First-principles data

hexagonal molybdenum mononitride (P6₃/mmc, #194), +2.4% strain along [0001], no Poisson relaxation / PBEsol / energy relative to the unstrained cell: 13.51 meV/atom / uniaxial stress, positive in tension: 18.08 GPa
hexagonal TiReSe₄ (P-6m2, #187), P = 1.5 GPa / rev-vdW-DF2 / volume: 20.4 Å³/atom
rhombohedral CdMnTi₂O₆ (R3, #146), under biaxial strain of +1.5% in the (0001) plane / PBE / magnetic moment: 0.50 μB/atom
GeSb₂S₄, ultrathin sheet, in the unit cell of GeSb₂Se₄ / LDA (remark: doubtful) / work function: 6.39 eV
monoclinic Al₈Te₂Se₃S₃ (Cm, #8), under biaxial strain of -2.25% in the (100) plane / PBE0@PBE / theoretical band gap: 2.22 eV
orthorhombic FeCoPtNi (Pmmm, #47), under biaxial strain of -1.6% in the (010) plane / PBEsol / theoretical band gap: 0.00 eV
ScGa2AlO6 (R3) / PBEsol / lowest optical phonon at the zone centre (negative if imaginary): 172.2 cm⁻¹ / mean electronic relative permittivity: 4.243 / long-wavelength refractive index (mean over directions): 2.060 / birefringence (extraordinary less ordinary index): -0.058
tetragonal In₂AsF (P4/nmm, #129) / SevenNet-l3i5 (machine-learned potential) / lowest optical phonon at the zone centre (negative if imaginary): -31.03 cm⁻¹
tetragonal Ga₂AlAs₂Sb (I-4m2, #119) / PET-MAD-S 1.6 (machine-learned potential) / volume: 24.8 Å³/atom
hexagonal manganese antimonide, NSP calculation / PBE / density of states within about 0.4 eV of the Fermi level: 1.111 states/eV per atom
hexagonal Na₆CS (P-6m2, #187) / PBE / density of states within about 0.2 eV of the Fermi level: 0.236 states/eV per atom
Ta5TiC6 (C2/m), +2.4% biaxial strain in the (001) plane / PBEsol / longest distance from Ti to its first shell of neighbours: 2.254 Å / strain normal to the (001) plane: -1.524 %